Simulation summary

We ran scalar-relativistic r2SCAN on an isolated pair of neutral H and Fe atoms (lowest electronic state found, classical scattering by the repulsive part of the potential, H striking Fe at rest, by laboratory energy) (remark: not checked against measurements) and found that its Sn(E = 102 eV) is 2.65 eV Å², its Sn(E = 305 eV) is 3.71 eV Å², its Sn(E = 1018 eV) is 4.28 eV Å² and its Sn(E = 3054 eV) is 3.69 eV Å².

When the second intermediate in the aqueous cleavage of the Ti-O bond of Ti(OH)2F-OTi(OH)3 (a cluster model of TiO2) by H2O2 (keeping its O-O bond) (3 further explicit waters, etchant at 1 mol/L, a path on which the metal first binds the new group; at this point: with the bond whole and a new group other than water on the metal) is calculated with B3LYP-D4/C-PCM, the internuclear distance of the scissile Ti–O bond to the leaving group is 1.792 Å.

We ran harmonic transition-state theory on r2SCAN+rVV10//rev-vdW-DF2 on the reaction Al(acac)I* → AlI* + acac* on Al/Sc-terminated Al3Sc(111) (acac: acetylacetonate) (remark: the same calculation in rev-vdW-DF2 missed its lab check on barriers; DFT didn't follow the whole path) and found that its lg(k_fwd/s⁻¹) at 200 °C is 1.5, its lg(k_fwd/s⁻¹) at 300 °C is 3.8, its lg(k_fwd/s⁻¹) at 400 °C is 5.4 and its 300 °C reverse rate constant per site at unit coverages, log10(k/s⁻¹) is 5.0.

When C2H5* dissociation to C2H4* + H* at the (110) surface of tungsten is calculated with harmonic transition-state theory on rev-vdW-DF2 (remark: this method missed its lab check on barriers), the lg(k_fwd/s⁻¹) at 200 °C is 11.2, the lg(k_fwd/s⁻¹) at 300 °C is 11.5, the lg(k_fwd/s⁻¹) at 400 °C is 11.7 and the 300 °C reverse rate constant per site at unit coverages, log10(k/s⁻¹) is 5.0.

When B on the Mg site in rock-salt magnesium oxide (atoms exchanged with reservoirs of the pure elements) is calculated with r2SCAN with HSE06 band edges (remark: not checked against measurements), the defect formation energy E^f for a mid-gap Fermi level is 3.61 eV and the thermodynamically stable charge state at EF = E_VBM + Eg/2 is 1 e.

We ran rev-vdW-DF2 on Al_Pd in Pd(111) (site depth 4.5 Å) and found that its height of the aluminum atom over the uppermost atoms of the pristine surface is -4.51 Å, its off-center displacement of Al is 0.00 Å, its Al–Pd NN distance is 2.71 Å, its Bader charge of the aluminum atom is 1.83 e and its Δr_max (host atoms) is 0.05 Å.

When Al(N(CH3)2)2I adsorbed on Al-terminated θ-CuAl2(001) is calculated with optB88-vdW//rev-vdW-DF2 (remark: the same calculation in rev-vdW-DF2 missed its lab check on binding energies), the harmonic ΔG_ads at 200 °C, 10 Pa is -1.30 eV, the harmonic ΔG_ads at 300 °C, 10 Pa is -0.97 eV and the harmonic ΔG_ads at 400 °C, 10 Pa is -0.65 eV.

We ran PBEsol (partly with r2SCAN force constants) + T-matrix and Boltzmann transport on Al on the Si site in 4H-silicon carbide (4H polytype, Si(h) site, q = -1, no phonon-carrier scattering, defect concentration 1×10²⁰ cm⁻³) (remark: the same calculation in r2SCAN missed its lab check on dopants that give free carriers; the defect's scattering is probably a little low) and found that its κL (⊥ c, 300 K) is 403 W/(m K) and its c-axis lattice thermal conductivity κL at 300 K is 336 W/(m K).